Simulation summary

formula & symmetry & method & V/N [Å^3/atom] \\
\hline
Nb4TeS7 & P3m1 & rev-vdW-DF2 & 20.1 \\